Calculated properties

fluorine-terminated (0001) surface of α-quartz SiO2 (9.7 F atoms per nm²), etch step (*O)SiF3 + *Si-F → *O-*Si + SiF4(g) (SiF4 leaving, with a neighbour's F; once the site has reacted with 1 HF), A_cell = 1.44 nm² by HSE06-D3(BJ)//r²SCAN+rVV10 (remark: r2SCAN+rVV10 missed its lab check on desorption) → reaction energy (to the separated products) 2.65 eV
α-aluminium oxide in R-3c, no. 167, defect pair of Ca incorporated on the Al sublattice and N incorporated on the O sublattice (CaAl–NO), in the q = 0 charge state by r²SCAN → Bader charge of Al (one atom 2.1 Å from the defect's centre) 2.49 e, Bader charge of Al (one atom 2.3 Å from the defect's centre) 2.49 e, Bader charge of O (one atom 2.4 Å from the defect's centre) -1.64 e, Bader charge of Al (one atom 2.4 Å from the defect's centre) 2.49 e, Bader charge of O (mean over 2 atoms 2.6 Å from the defect's centre, the lower in value of 2 sorts there) -1.65 e, Bader charge of O (one atom 2.6 Å from the defect's centre, the higher in value of 2 sorts there) -1.17 e
Si3N4 with an overlayer of SiO2, Si atom (bonded to 4 N at 1.66 to 1.85 Å; 2.8 Å from the defect's centre; 4.5 Å into the amorphous Si3N4 from the other interface) at a Si dangling bond (backed by three N) with Sb in place of the Si (charge +1; spin moment 1 μB; 6.7 Å into the amorphous Si3N4 from the interface) in a stack by HSE06 ΔSCF (remark: atoms' shifts narrowly missed their lab check; one small model of the interface; the mean of any spin-split line; the frozen core made Si's shifts 12% too large in test molecules) → core-level Si 2p binding-energy shift (relative to the mean line inside the amorphous Si3N4 without the defect) 0.42 eV
aqueous oxidation of the Si-Sb bond of SiH2(OH)-SbH2 (a cluster model of antimony-doped silicon) by H2O2 with NH3, +3 explicit H2O, [preassociated etchant] = 1 M, stepwise oxidation by ωB97M-V/SMD//B3LYP-D4 (remark: this method missed its lab check; the change with temperature is unreliable) → Gibbs energy barrier at 80 °C (largest rise from the reactants or any minimum reached first) 58.2 kJ/mol, log10 of the Eyring rate per bond in s⁻¹ (80 °C, 1 mol/L of preassociated etchant) 4.3
N diffusion along the coincidence interface of W(001) with TiN(001), 8:9 lattice match, 45° rotation, strains of -0.2% and -0.2% in TiN by r²SCAN (remark: this method missed its lab check; an idealized interface; metastable, as the host can rebuild around the defect) → activation energy including any defect formation (along [010]) 2.48 eV, activation energy including any defect formation (along [-100]) 2.48 eV, activation energy in the easiest direction minus the bulk's 1.66 eV, activation energy in the easiest direction minus the bulk's, plus the segregation energy -1.73 eV
SiH3CH3 on the Si-terminated (111) facet of TiSi2 (C54 structure) after preadsorption of 3.7 N(CH3)2 per nm², slab cell with a surface area of 1.36 nm² by rev-vdW-DF2 → C-H bond length within the adsorbate 1.10 Å, C-Si bond length within the adsorbate 1.88 Å, Si-H bond length within the adsorbate 1.49 Å
amorphous Ta2O5, one triplet O2 molecule, at one cell's lowest site, centred 2.25 Å from the nearest atom of the undisturbed glass, closest contact O to O 2.41 Å by r²SCAN on r²SCAN+rVV10 geometries (remark: not checked against measurements; a learned potential made the glass; the search can miss sites where the gas takes an electron or reacts) → solution energy (from the free gas, negative if bound) 0.72 eV
gallium(III) nitride, defect pair of Cd incorporated on the Ga sublattice and interstitial Ga (Cd_Ga–Ga_i), charge 0, atom: Ga with 3 N at 1.93 to 2.07 Å, 5 Ga at 2.27 to 2.59 Å and 1 Cd at 2.71 Å, part of the defect by r²SCAN ΔSCF (remark: such values missed their lab check, which had only other elements) → core-level Ga 2p binding-energy shift (relative to the perfect crystal) 0.08 eV, initial-state part of the Ga 2p shift (relative to the perfect crystal) 0.62 eV, final-state (screening) part of the Ga 2p shift (relative to the perfect crystal) -0.54 eV
hexagonal La2O3 in P-3m1, Ge on La's site next to interstitial O, charge +2, spin 1/2, about C1 symmetry, nucleus: O with 4 La at 2.35 to 2.41 Å and 1 O at 2.57 Å, 2.57 Å from the atom with the most spin by HSE → isotropic ¹⁷O hyperfine coupling a -7.46 MHz, axial ¹⁷O hyperfine coupling b (A∥ = a + 2b) -7.07 MHz, net spin on the atom (in its Voronoi cell) 0.040 electrons, net s spin on the atom (in its PAW sphere) 0.001 electrons, net p spin on the atom (in its PAW sphere) 0.036 electrons
surface reaction Pt(CH3)_ads → Pt(CH2)_ads + H_ads on single-crystal Pt(111) by optB88-vdW//rev-vdW-DF2 (remark: this method puts whole depositions too far uphill) → reaction energy (each species adsorbed separately) 0.11 eV
reaction Rh(EtCp)* + H* → Rh* + EtCpH* on Rh(100), EtCpH: 1-ethylcyclopentadiene by rev-vdW-DF2 (remark: this method puts whole depositions too far uphill) → reaction energy (each species adsorbed separately) 0.48 eV
amorphous indium-zinc oxide (1:3 In:Zn), 12 O atoms (those within 4 Å of the defect) at an O vacancy holding one H (charge -1; as H on metal; the missing O was bonded to 2 In and 2 Zn; nearest metals Zn at 1.9 Å, In at 1.9 Å, Zn at 2.1 Å, In at 2.4 Å and Zn at 2.7 Å) by r²SCAN (remark: not checked against measurements; a learned potential made the glass; it may ionize in a larger cell; metals trap two of the electrons, and in HSE06 such forms are almost never as stable as charge +1; without the cell's charged background, about 0.2 eV higher per unit of positive charge) → mean initial-state O 1s binding-energy shift (relative to the same atoms without the defect) -0.13 eV